When Pd7Ir (Fm-3m) is calculated with MACE-MPA-0 (machine-learned potential), the compression modulus is 173 GPa.
When CsAgTe (P-6m2) is calculated with DFT (PBEsol), the compression modulus is 27 GPa.
We ran PET-OMAD-S (machine-learned potential) on LaPdPb (P6_3mc) and found that its compression modulus is 68 GPa.
We ran PET-OMat-S (machine-learned potential) on Ba2AuSb (Amm2) and found that its compression modulus is 27 GPa.
When RbGaGeCl6 (P312) is calculated with DFT (PBEsol), the compression modulus is 17 GPa.
When MoGeSi (Fdd2) is calculated with DFT (PBEsol), the compression modulus is 194 GPa.
When SrZrSb (I4/mmm) is calculated with hybrid DFT (HSE06), the compression modulus is 48 GPa.
We ran MACE-MPA-0 (machine-learned potential) on Ba2Y2Ag2SeS5 (Cm) and found that its compression modulus is 52 GPa.
When SrZrPd2 (P4/mmm) is calculated with DFT (PBEsol), the compression modulus is 81 GPa.
When TaSi2C3 (P3m1) is calculated with hybrid DFT (HSE06), the compression modulus is 222 GPa.
When InHf2Ti (P4/mmm) is calculated with PET-MAD-S 1.6 (machine-learned potential), the compression modulus is 94 GPa.
When HfAgGa (P-6m2) is calculated with SevenNet-0 (machine-learned potential), the compression modulus is 109 GPa.